Sr2B2O5 (001) (P2_1/c) with a Hf (0001) (P6_3/mmc) overlayer by r²SCAN+rVV10 => shortest nearest-neighbor distance across the interface 2.06 angstrom, interfacial dipole energy 3.28 eV
BeO (11-20) (P6_3mc) with a HfB2 (10-11) (P6/mmm) overlayer by r²SCAN+rVV10 => shortest nearest-neighbor distance across the interface 1.71 angstrom, interfacial dipole energy 0.73 eV
AlAs (110) (F-43m) with a V3Sn (110) (Pm-3n) overlayer by r²SCAN+rVV10 => shortest nearest-neighbor distance across the interface 2.46 angstrom, interfacial dipole energy -0.66 eV
Al6Ge5 (10-11) (R-3c) with a TaO2 (100) (P4_2/mnm) overlayer by r²SCAN+rVV10 => shortest nearest-neighbor distance across the interface 1.80 angstrom